Simulation summary

| Compound | Symmetry | System | Theory | Theoretical energy gap [eV] |
|---|---|---|---|---|
| CuZn2Al | Pmmn | - | SG4 | 0.0 |
| TaNiAl | Imma | on the lattice of TaAgAl | HSE06 | 0.0 |